Task: estimate the r2SCAN result for Ti2Fe2Ni2GaAl (space group #115).
Answer: closest Fe–Ga contact distance 2.53 Å, closest Ni–Al contact distance 2.53 Å, closest Ti–Fe contact distance 2.53 Å and closest Ti–Ni contact distance 2.53 Å

Task: estimate the r2SCAN result for Ac2PH2Cl (space group #164).
Answer: closest Ac–H contact distance 2.50 Å, closest H–Cl contact distance 3.07 Å and closest Ac–P contact distance 3.10 Å

Task: estimate the r²SCAN+U result for Sr2CoO4 (space group #1).
Answer: closest Co–O contact distance 1.78 Å and closest Sr–O contact distance 2.46 Å

Q: What does r²SCAN+rVV10 give for K2PaUS6 (space group #123)?
A: The closest U–S contact distance is 2.59 Å, the closest Pa–S contact distance is 2.60 Å and the closest K–S contact distance is 3.67 Å.

Task: estimate the r2SCAN result for MgZnS2 (space group #122).
Answer: closest Zn–S contact distance 2.35 Å and closest Mg–S contact distance 2.44 Å

Q: What does r²SCAN+rVV10 give for RbAg3TiSe4 (space group #215)?
A: The closest Ti–Se contact distance is 2.41 Å, the closest Ag–Se contact distance is 2.68 Å and the closest Rb–Se contact distance is 3.16 Å.

Q: What does r2SCAN give for Sr2PbSnO6 (space group #14)?
A: The closest Sn–O contact distance is 2.07 Å, the closest Pb–O contact distance is 2.17 Å and the closest Sr–O contact distance is 2.50 Å.

Q: What does r²SCAN+rVV10 give for Ba3GeP4 (space group #62)?
A: The closest Ge–P contact distance is 2.27 Å, the P–P nearest-neighbor distance is 2.27 Å and the closest Ba–P contact distance is 3.08 Å.

Task: estimate the r²SCAN+rVV10 result for C8H13CdCl2N5O4 (space group #2).
Answer: closest H–Cl contact distance 2.56 Å

Task: estimate the r²SCAN+rVV10 result for tetrafluorobenzene (space group #15).
Answer: closest C–H contact distance 1.08 Å and closest C–F contact distance 1.33 Å

Q: What does r2SCAN give for Ca2Zn2Al3 (space group #12)?
A: The closest Zn–Al contact distance is 2.64 Å, the Al–Al nearest-neighbor distance is 2.67 Å and the closest Ca–Al contact distance is 3.10 Å.

Task: estimate the r2SCAN result for BaSr3Ag2 (space group #12).
Answer: Ag–Ag nearest-neighbor distance 2.91 Å, closest Sr–Ag contact distance 3.28 Å and closest Ba–Ag contact distance 3.42 Å

Task: estimate the r²SCAN+rVV10 result for Mg2InSb2 (space group #164).
Answer: closest Mg–Sb contact distance 2.85 Å and closest In–Sb contact distance 3.20 Å

Q: What does r2SCAN give for Sc4MnRu3 (space group #139)?
A: The closest Sc–Ru contact distance is 2.73 Å and the closest Sc–Mn contact distance is 2.84 Å.

Q: What does r²SCAN+rVV10 give for LiTl2SrI5 (space group #36)?
A: The closest Li–I contact distance is 2.67 Å, the closest Sr–I contact distance is 3.23 Å and the closest Tl–I contact distance is 3.44 Å.

Task: estimate the r²SCAN+U result for V6O7F5 (space group P1).
Answer: closest V–O contact distance 1.82 Å and closest V–F contact distance 1.99 Å

Task: estimate the r2SCAN result for K3Bi2(PO4)3 (space group C2/c).
Answer: closest P–O contact distance 1.53 Å, closest Bi–O contact distance 2.25 Å and closest K–O contact distance 2.65 Å

Q: What does r2SCAN give for Ca3Ag2Al7 (space group R-3m)?
A: The closest Ag–Al contact distance is 2.69 Å, the Al–Al nearest-neighbor distance is 2.76 Å, the closest Ca–Ag contact distance is 3.23 Å and the closest Ca–Al contact distance is 3.25 Å.

Task: estimate the r2SCAN result for Sr4Sn5Si2 (space group #10).
Answer: Si–Si nearest-neighbor distance 2.36 Å, closest Sn–Si contact distance 2.66 Å, Sn–Sn nearest-neighbor distance 2.94 Å and closest Sr–Si contact distance 3.43 Å

Q: What does r2SCAN give for FeRu4Al3 (space group P4/mmm)?
A: The closest Fe–Ru contact distance is 2.57 Å and the closest Ru–Al contact distance is 2.57 Å.

Task: estimate the r²SCAN+rVV10 result for In2SnS (space group #122).
Answer: closest In–S contact distance 2.65 Å and closest In–Sn contact distance 2.77 Å

Task: estimate the r2SCAN result for SrMg16Al12 (space group #217).
Answer: Al–Al nearest-neighbor distance 2.75 Å, closest Mg–Al contact distance 2.83 Å, Mg–Mg nearest-neighbor distance 3.00 Å and closest Sr–Al contact distance 3.26 Å

Task: estimate the r²SCAN+rVV10 result for C6H4INS2 (space group P212121).
Answer: closest C–H contact distance 1.08 Å, C–C nearest-neighbor distance 1.38 Å, closest N–S contact distance 1.60 Å and closest H–I contact distance 3.03 Å

Q: What does r²SCAN+rVV10 give for C20H13N3S (space group P-1)?
A: The closest C–H contact distance is 1.08 Å, the closest C–N contact distance is 1.33 Å, the C–C nearest-neighbor distance is 1.36 Å and the closest C–S contact distance is 1.73 Å.

Q: What does r2SCAN give for NaGdFeH6 (space group F-43m)?
A: The closest Fe–H contact distance is 1.58 Å, the closest Gd–H contact distance is 2.42 Å and the closest Na–H contact distance is 2.42 Å.

Task: estimate the r2SCAN result for Cm2(CN2)NCl (space group #65).
Answer: closest C–N contact distance 1.22 Å, shortest Cm–N bond length 2.27 Å and shortest Cm–Cl bond length 3.18 Å

Task: estimate the r²SCAN+U result for Tl2CeNpO6 (space group Fm-3m).
Answer: closest Np–O contact distance 2.07 Å, closest Ce–O contact distance 2.26 Å and closest Tl–O contact distance 3.07 Å

Task: estimate the r²SCAN+rVV10 result for C2H7N4NaO2 (space group #62).
Answer: closest O–H contact distance 0.98 Å, closest C–H contact distance 1.09 Å, N–N nearest-neighbor distance 1.31 Å, closest C–N contact distance 1.34 Å and closest Na–O contact distance 2.40 Å

Task: estimate the r2SCAN result for BaPtGe (space group #198).
Answer: closest Pt–Ge contact distance 2.44 Å and closest Ba–Pt contact distance 3.19 Å

Q: What does r2SCAN give for Na2LiCdCl5 (space group Cmc21)?
A: The closest Li–Cl contact distance is 2.31 Å, the closest Cd–Cl contact distance is 2.57 Å and the closest Na–Cl contact distance is 2.81 Å.

Q: What does r²SCAN+U give for FeSO4·2H2O (space group #56)?
A: The closest H–O contact distance is 0.96 Å, the closest S–O contact distance is 1.47 Å and the closest Fe–O contact distance is 2.06 Å.

Task: estimate the r2SCAN result for Ti3RhGa2 (space group #123).
Answer: closest Ti–Rh contact distance 2.67 Å and closest Ti–Ga contact distance 2.80 Å